rhombohedral CuGeAsTe (space group R3m); PBEsol+SOC; resistivity rise at 300 K 0.35 % per K; resistivity at 77 K 9.7 μΩ cm; resistivity of 8nm wire along best of three axes at 300 K 85 μΩ cm; current weighted mean free path at 300 K 7.1 nm; Drude lifetime at 300 K 13 fs; electronic thermal conductivity by Wiedemann Franz at 300 K 14 W/(m K)
rhombohedral Ni$_3$Sn$_4$ (space group R$\bar{3}$m); r2SCAN; resistivity rise at 300 K 0.36 % per K; resistivity at 77 K 1.2 μΩ cm; resistivity of 8nm wire along best of three axes at 300 K 16 μΩ cm; current weighted mean free path at 300 K 17 nm; Drude lifetime at 300 K 18 fs; electronic thermal conductivity by Wiedemann Franz at 300 K 100 W/(m K)